Calculated properties

crystal & space group & case & method & remark & result & experiment \\
\hline
α-cristobalite SiO$_{2}$ & P4$_{1}$2$_{1}$2 & neutral silicon vacancy, 24-site supercell & LDA & - & calculated widest band gap in the vicinity of the Fermi level 3.707 eV; calculated electronic gap between occupied and empty levels 0.875 eV & undoped SiO2 (α-quartz, P3121): band gap 8.9 eV \\
Pd2Te3 & P-3m1 & neutral Pd vacancy (7-fold site), 30-atom cell & r2SCAN+rVV10 & - & DOS near E$_{F}$ (about ±0.4 eV) 0.501 states/eV per atom & - \\
GaAl$_{5}$N$_{5}$P & Cm & oxygen replacing nitrogen (site 2 of 5), sublattice concentration 1/15 & HSE06 & - & calculated widest band gap in the vicinity of the Fermi level 0.743 eV; calculated electronic gap between occupied and empty levels 0.000 eV & - \\
Ga3N2P & R3 & neutral N vacancy (site 2 of 2), 24-atom cell, from the pure elements & r2SCAN & - & formation enthalpy 2.28 eV & - \\
CrTi$_{2}$Te$_{4}$ & - & (110) slab, ≈7-Å-thick layer, indices in the ordered crystal's lattice basis & PBEsol & - & a-axis lattice constant 6.743 angstrom; unit-cell parameter b 7.290 angstrom; mean nearest-neighbour distance 2.643 angstrom; thickness between the outermost atoms 6.546 angstrom & - \\
Pb5S3Se2 & C2/m & (100) surface, 12.2 Å film & EV93 & - & calculated minimum direct band gap 1.273 eV & - \\
Co$_{2}$Al$_{5}$ & P6$_{3}$/mmc & tin replacing aluminum (next to 10 Al and 3 Co), sublattice concentration 1/20 & r2SCAN & - & a-axis lattice constant 7.682 angstrom; c 7.535 angstrom; ⟨d$_{NN}$⟩ (dopant site, 13-fold coordination) 2.867 angstrom; relative change in mean atomic volume 1.875 % & - \\
ScSeS & P-1 & - & SevenNet-0 (machine-learned potential) & - & Voigt–Reuss–Hill shear modulus 19.12 GPa; E$_{Hill}$ 50.07 GPa; VRH Poisson's ratio 0.310; polycrystalline longitudinal sound velocity 4.168 km/s; transverse wave speed c$_{T}$ in a polycrystalline solid 2.189 km/s; elastic-constant Debye temperature T$_{D}$ 261.5 K & - \\
NiCu5Al2 & P4/mmm & neutral Ni-on-Cu antisite (next to 4 Al, 6 Cu and 2 Ni), 32-atom cell & BLYP & - & DOS near E$_{F}$ (about ±0.4 eV) 0.386 states/eV per atom & - \\
Pt2Cu & P63/mmc & (0001) surface, 19.7 Å film & PBEsol & doubtful & DOS near E$_{F}$ (about ±0.2 eV) 1.046 states/eV per atom & - \\
scheelite-type ScVO$_{4}$ & I4$_{1}$/a & lithium replacing vanadium, sublattice concentration 1/10 & PBEsol & - & M$_{tot}$ per cell 4 Bohr magnetons; largest local spin magnetic moment μ$_{spin}$ 0.617 Bohr magnetons & - \\
Pt2Te & P63/mmc & (10-10) surface, 13.5 Å film & HSE06 & doubtful: it includes the strain energy of another functional's geometry & surface formation energy 1.35 J m-2 & - \\
YScS$_{3}$ & Cmcm & - & PET-OMat-S (machine-learned potential) & - & average volume per atom 20.8 Å³ per atom & - \\
Ca$_{8}$BiSb$_{5}$ & I-4 & indium replacing antimony (site 1 of 2), sublattice concentration 1/10 & SCAN & doubtful: it includes the strain energy of another functional's geometry & substitutional energy 0.83 eV & - \\
Ca$_{2}$ScPt$_{7}$P$_{3}$ & I-4m2 & neutral platinum vacancy (site 2 of 4), 26-site supercell & LDA & - & DOS near E$_{F}$ (about ±0.4 eV) 0.353 states/eV per atom & - \\
BiSb$_{5}$Te$_{9}$ & P3m1 & neutral tellurium vacancy (site 9 of 9), 45-site supercell & r2SCAN+D3(BJ) & - & mean radial shift ⟨Δr⟩ of the defect's first neighbours (negative if inward) -0.160 angstrom; max. displacement of host atoms 0.445 angstrom & - \\